First-principles data

formula  symmetry  case  theory  remark  result
initially bare amorphous HfO2, with O replaced by 2 F at 10.0 per nm²  -  recoil ejection of HfF from the surface, single trajectory, E_recoil = 18.36 eV, HfF with its bridging ligands kicked collectively along the outward normal, 3 Hf–O + 2 Hf–F + 1 F–Hf bonds to the surface, Hf depth 3.39 Å below the top atom, cell area 1.19 nm², 0 K, leaving fragment = kicked atoms + ligands still attached − any lost  r2SCAN molecular dynamics  may be off, as the trajectory didn't conserve energy well; a learned potential made the glass  force pulling the departing fragment back at t = 330.32 fs -0.10 eV/Å; force pulling the departing fragment back at t = 363.22 fs 1.61 eV/Å
hydroxylated monoclinic ZrO2(-111), with 4.5 bridging OH per nm²  -  band of the Hf-Cl stretch of Cl bonded to Hf (mixed with the Hf-O stretch of O bonded to Hf and three Zr; one mode per cell) at the reacting site after the step O-H* + O-HfCl3* → (O)2HfCl2* + HCl (earlier: HfCl4 binds at O-H and loses Cl as HCl), 1.3 nm² cell  rev-vdW-DF2  the product may have lower forms  bond length averaged over the stretching bonds 2.368 Å
wurtzite BeO  No. 186  Se substitutional on O  G₀W₀@r2SCAN + r2SCAN relaxation energies  the host's gap may be too narrow; not converged with the cell's size; not checked against measurements  (+2/+1) defect level above the top of the valence band 2.55 eV; (+1/0) defect level above the top of the valence band 2.98 eV
the reaction SiHCH3* → SiCH3* + H* on Mo/Si-terminated tetragonal MoSi2(110)  -  -  harmonic transition-state theory on rev-vdW-DF2  this method missed its lab check on barriers; no saddle was found on the path  log₁₀ of the forward rate constant kf (s⁻¹) at 200 °C 13.0; log₁₀ of the forward rate constant kf (s⁻¹) at 300 °C 13.1; log₁₀ of the forward rate constant kf (s⁻¹) at 400 °C 13.1; log10(k_rev/s⁻¹) at 300 °C, per site at unit coverages 12.9
a shorted capacitor of polar (Pca21) Hf0.5Zr0.5O2 (001) between TaC(001) electrodes  -  8 cation planes thick, ordered alloy, rock-salt TaC strained to fit the film, abrupt single-domain model, polarization counted from cubic fluorite  r2SCAN+rVV10  not checked against measurements; the electrode is strained by up to 5.3%  out-of-plane electric field Ez inside the film (negative if antiparallel to P) -8.5 MV/cm
the reaction H2* → 2 H* on Ru(10-15) precovered with 2.4 Me-amd per nm²  -  1.69 nm² cell, Me-amd: N,N'-dimethylacetamidinate  harmonic transition-state theory on rev-vdW-DF2  this method missed its lab check on clean surfaces' barriers  log10(k_rev/s⁻¹) at 300 °C, per site at unit coverages 4.9
α-cristobalite SiO2(101) with 4.9 single Si-OH groups per nm²  -  reaction O-Mn(C5H5)* + N2H4 → O-Mn(NHNH2)* + CpH (co-reactant's ligand exchange; following O-H* + MnCp2 → O-Mn(C5H5)* + CpH; the grafted Mn is bonded to one O and one OH of the surface), cell cross-section 1.63 nm² parallel to the surface  rev-vdW-DF2//r2SCAN+rVV10  r2SCAN+rVV10 missed its lab check on barriers; other bonds change too; the reference surface isn't in its lowest form  Ea,rev (from adsorbed products) 0.55 eV; overall reaction barrier, maximum energy rise from any state to a subsequent state, including product desorption 1.23 eV
β-Si3N4(0001) covered with NH2 (6.0 nm⁻²) and NH (6.0 nm⁻²)  -  band of the wag of NH2 bonded to Hf and Si (the lower in wavenumber of 2 such; one mode per cell) at the reacting site before the step N-HfCl2(NH2)* + NH3 → N-HfCl(NH2)2* + HCl (earlier: HfCl4 binds at N-H and loses Cl as HCl, then NH3 replaces the grafted group's Cl with NH2, releasing HCl), cell covering 1.5 square nanometres  rev-vdW-DF2  such values missed their lab check in r2SCAN+rVV10  harm. freq. 846 cm^-1
a 5-layer stack of InSe in AbbA CaaC AbbA BccB CaaC stacking  -  sites lettered from the bottom, anions in capitals  rev-vdW-DF2  not checked against measurements; sensitive to the choice of valence shells  areal binding energy per interlayer interface 15.86 meV Å⁻²
bond scission of adsorbed CH2C(O)O that gives CHC(O)O* and H* on iridium (100)  -  -  rev-vdW-DF2  this method missed its lab check  activation barrier relative to the adsorbed reactant 0.53 eV
dicobalt hexacarbonyl tert-butylacetylene adsorbed on bare β-Ga2O3(010)  -  coverage 0.73 per nm², intact  rev-vdW-DF2//r2SCAN+rVV10  not checked against measurements; the surface is metastable, as it has a lower form  ΔE_ads (negative means binding) -1.62 eV
a-InZnO (In:Zn = 1:3)  -  O atom (bonded to 4 Zn; 3.94 Å from the defect) at an O vacancy (charge +2; the missing O was bonded to 4 Zn; nearest metals Zn at 2.2 Å, Zn at 2.4 Å, Zn at 2.5 Å, Zn at 2.8 Å and Zn at 3.5 Å)  r²SCAN  such values missed their lab check; a learned potential made the glass  ¹⁷O QCC (C_Q) -1.80 MHz; electric-field-gradient (EFG) asymmetry η 0.57
gas-phase Co(acac)2 + HI → Co(acac)I + Hacac  -  Hacac: acetylacetone (enol), acac: acetylacetonate  ωB97M-V//ωB97X-D3(BJ)  -  Eckart transmission coefficient for the highest-energy transition state at 100 °C 1; Eckart transmission coefficient for the highest-energy transition state at 200 °C 1; Eckart transmission coefficient for the highest-energy transition state at 300 °C 1; Eckart transmission coefficient for the highest-energy transition state at 400 °C 1
an SnS-type monolayer of SiTe  -  in a form that is relaxed from a start with the two planes slid opposite ways, and the metals close together between the chalcogens, on the polar form's lattice  GGA-PBEsol  not checked against measurements; the gap closes away from the polar form, so it's sensitive to the k-mesh; the gap closes, so it's sensitive to the k-mesh  ΔE vs. the polar structure -469.37 meV per 4-atom cell
HfZrO4  Pc  Ga on Hf's site next to W on Hf's site, an ordered alloy, in its lowest form at each charge  HSE  not checked against measurements  P_min (q = +1, EF at VBM), lowest principal value of the elastic dipole tensor Pij (P > 0 for expansion) -13.4 eV; middle eigenvalue of the elastic dipole tensor, charge state +1, EF at the valence band maximum (positive for lattice expansion) -11.4 eV; largest elastic dipole eigenvalue at charge +1, Fermi energy at the valence-band maximum (positive if the lattice expands) 1.2 eV
Nb single atom on a free-standing 1H-WSe2 monolayer with a single O-for-Se substitution in the top Se layer  -  -  HSE06+rVV10 on r2SCAN+rVV10 geometries  the same calculation in r2SCAN+rVV10 missed its lab check; at its deepest site the atom has taken the place of one W, which it pushed off; a lower state that displaces an atom of the sheet isn't counted  −ΔE_ads at the most stable site, relative to the free atom 3.12 eV; energy of the most strongly bound site measured from the adatom state on the pristine sheet -1.36 eV
wurtzite GaN  P63mc  Li on Ga's site next to Mg on Ga's site, net spin 1 μB at charge 0 and 2 μB at charge -1, in a metastable form at charge -1  DD-r2SCAN + one-dimensional multiphonon theory with HSE06 coupling  such values missed their lab check badly, and real capture can be far faster  direct multiphonon-emission cross section for conduction-band electron capture at room temperature, q = 0 4.2e-14 cm²
Y/V co-substituted HfO2 (monoclinic, P21/c) with cation fractions of 9.38% and 9.38%, respectively  -  σ = 0, single SQS configuration, Hf26Y3V3O64  LDA  not checked against measurements  ΔE relative to the polar Pca2_1 phase -21.5 meV per formula unit
reaction Ni(acac)* → Ni(CH3C(O)CHC(CH2)O)* + H* on Al-terminated Ni2Al3(10-11)  -  acac: acetylacetonate  rev-vdW-DF2  the barrier may be too low, as DFT didn't follow the whole path  dTS(C-H), breaking bond 1.54 Å; transition-state imaginary-mode wavenumber with immobile slab atoms, sign dropped 861 cm^-1; Q_ads^TS (Bader, net) -3.69 e; ZPE correction to the forward barrier -0.11 eV
gaseous TiCl4(SMe2)  -  name: tetrachloro(dimethyl sulfide)titanium  G0W0@ωB97X-D3(BJ)//ωB97X-D3(BJ)  not checked against measurements  IE of occupied level 1, numbered from the top with degenerate levels merged 10.0 eV; IE of occupied level 2, numbered from the top with degenerate levels merged 11.0 eV; IE of occupied level 3, numbered from the top with degenerate levels merged 11.4 eV; IE of occupied level 4, numbered from the top with degenerate levels merged 12.3 eV; IE of occupied level 5, numbered from the top with degenerate levels merged 12.5 eV; IE of occupied level 6, numbered from the top with degenerate levels merged 12.8 eV
bare Si(100), with buckled dimers (p(2×2))  -  Cl atom (bonded to Si of the surface) of reacted MoO2Cl2 (split into ClMoO2 (on Si) and Cl (on Si)), coverage 0.85 per nm²  r2SCAN on r2SCAN+rVV10 geometries  other products may be lower  Bader charge on Cl in the ground state -0.76 e; QTAIM charge of Cl in the presence of the core hole, including the hole's charge -0.03 e; increase in the adsorbate's Bader electron population with the core hole (an overestimate of the charge transfer) 0.24
amorphous 1:4:1 indium-gallium-zinc oxide  -  In atom (neighbours O at 2.03, 2.15, 2.16, 2.18, 2.32 and 2.34 Å; nearest metal Ga at 2.97 Å; 2.87 Å from the defect) at interstitial H (charge +1; as a hydroxyl; nearest metals Ga at 2.2 Å, Zn at 2.4 Å, Ga at 2.7 Å, In at 2.8 Å and In at 2.9 Å)  HSE06 on r2SCAN geometries  such values missed their lab check, which had only other elements; a learned potential made the glass  ¹¹⁵In C_Q -236 MHz; electric-field-gradient (EFG) asymmetry η 0.29
hydrogen-terminated Ge(001)-2×1 surface  -  reaction Si2H6(g) + H* → SiH3* + SiH4(g) (exchange with a surface group; the molecule's Si atom gives one of its own H atoms to the leaving group, and takes the surface's) at a surface Sn atom next to Ge, cell cross-section 2.56 nm² parallel to the surface  RPBE//r2SCAN+rVV10  not checked against measurements  energy of adsorption before reaction, with negative values for bound states 0.33 eV; energy of reaction between isolated reactants and isolated products -0.34 eV; E(adsorbed products) − E(separated reactants), before desorption -0.19 eV; desorption energy of the gaseous product -0.15 eV
decomposition of SiH3N(CH3)2* to SiH2N(CH3)2* + H* over Co/Si-terminated CoSi(100) in the presence of coadsorbed CO (3.4 nm⁻²)  -  1.17 nm² of surface per periodic cell  RPBE//rev-vdW-DF2  the clean surface's value is doubtful  difference in gas-referenced transition-state energy between the covered and clean surfaces (covered − clean) 0.00 eV
amorphous 3:1:1 indium-gallium-zinc oxide  -  In atom (bonded to 5 O at 2.10 to 2.26 Å), defect-free, melt-quenched sample 7  r2SCAN with semicore states  such values missed their lab check, which had only other elements; a learned potential made the glass  ¹¹⁵In C_Q -276 MHz
bare Rh(100) following fluorine adsorption, 7.0 × 10¹⁴ cm⁻² F added  -  reaction F(g) → F(surface), simulation cell with a 1.15 nm² cross-section parallel to the surface  RPBE//r2SCAN+rVV10  r2SCAN+rVV10 missed its lab check  mean energy of reaction for building up this coverage from zero -3.41 eV
product complex for MoO2Br2 + Si(NH2)3 → MoOBr2 + Si(O)(NH2)3 in the gas phase  -  doublet; second reactant: a molecular model of a K centre, which is a threefold Si with an unpaired electron; surface modeled: silicon nitride  r2SCAN-D4//ωB97X-D3(BJ)  not checked against measurements  enthalpy relative to the separated reactants at 298 K -325.0 kJ mol⁻¹
monoclinic As2Se3  No. 14  Pd substitutional on As, Wyckoff position 4e, coordinated by 3 Se at 2.42 Å on average  HSE  -  zero-phonon line (ZPL) for hole capture at q = -1 1.02 eV; lattice relaxation energy for hole capture by the -1 charge state 0.41 eV; mean energy of the phonons coupled to hole capture by a centre of charge -1 16 meV; S (Huang–Rhys, lower bound) for h⁺ capture at q = -1 26.2; classical barrier for nonradiative hole capture in charge state -1 0.23 eV; peak emission energy Eem for hole capture at charge -1 (if radiative) 0.61 eV
zirconium nitride (ZrN)  No. 225  vacancy-mediated migration of In, N sublattice, paired with V_N, rich limits at the elemental references or the onset of spontaneous vacancy formation, other compounds not considered  optB86b-vdW on r2SCAN geometries  the same calculation in r2SCAN missed its lab check; diffusion in real samples may be far faster  Ea for diffusion, equilibrium cv, Zr-rich 3.00 eV; Ea for diffusion, equilibrium cv, N-rich 5.82 eV
GaAs  F-43m  Sb on As's site at the Ga core of the Lomer edge dislocation, Burgers vector 1/2⟨110⟩, line along ⟨110⟩, glide plane (001), core structure: 5/7 ring, one defect per 16.0 Å of line  HSE06 on r2SCAN geometries  the same calculation in r2SCAN missed its lab check in Si; the crystal between the cell's cores is strongly sheared  segregation energy to the dislocation for charge state 0, sign chosen so that positive means attraction 0.75 eV
abstraction reaction CH3 + Sb(N(CH3)2)3 → Sb(CH3NCH2)(N(CH3)2)2 + CH4 (gas phase)  -  -  transition-state theory with Eckart tunneling on ωB97M-V//ωB97X-D3(BJ)  -  log10 of the ratio of reaction rate to collision rate at 100 °C in the high-pressure limit -8.0; log10 of the ratio of reaction rate to collision rate at 200 °C in the high-pressure limit -7.3; log10 of the ratio of reaction rate to collision rate at 300 °C in the high-pressure limit -6.7; log10 of the ratio of reaction rate to collision rate at 400 °C in the high-pressure limit -6.3
complex of H with a Ge dangling bond (three Ge neighbors) in the vicinity of the Ge(001)/GeO2 interface  -  1.4 Å from interface 2 on the Ge side  r²SCAN  one site in one model; shallow levels aren't counted; a lower structure may be missing  stable charge q for EV ≤ EF ≤ EC of Ge 0.00 e